Simulation summary

[r²SCAN0] Tl4Ca3O9 [Cm]: net magnetic moment = 0.00 μB/atom
[r²SCAN+U+rVV10] HfVCl6 [P-31c] (remark: the magnetic order is undecided): net magnetic moment = 0.00 μB/atom
[GGA-PBEsol] Sr5Hg2 [C2/c]: net magnetic moment = 0.00 μB/atom
[HSE06] CuMg2InS4 [I-42m]: net magnetic moment = 0.00 μB/atom
[r²SCAN] cobalt digermanide [Fm-3m]: net magnetic moment = 0.00 μB/atom
[r²SCAN] cubic perovskite rubidium zinc fluoride [Pm-3m]: net magnetic moment = 0.00 μB/atom
[r²SCAN] FeNi8 [I4/mmm]: net magnetic moment = 0.96 μB/atom
[HSE06] Cu2CdIn2Se5 [Cm]: net magnetic moment = 0.00 μB/atom
[r²SCAN+rVV10] InTi3Se6 [Cm]: net magnetic moment = 0.00 μB/atom
[r²SCAN] BaGeSi3O9 [P-6c2]: net magnetic moment = 0.00 μB/atom
[r²SCAN] NbTcBe4 [P63mc]: net magnetic moment = 0.00 μB/atom
[r²SCAN] ordered MgTe0.75Se0.25 [Pmn21]: net magnetic moment = 0.00 μB/atom
[r²SCAN] MgHg2 [I4/mmm]: net magnetic moment = 0.00 μB/atom
[r²SCAN+rVV10] Nb3Mo2 [I4/mmm]: net magnetic moment = 0.00 μB/atom
[r²SCANh] CaLaMgTaO6 [P21]: net magnetic moment = 0.00 μB/atom
[r²SCAN] Mg3CdO4 [Pm-3m]: net magnetic moment = 0.00 μB/atom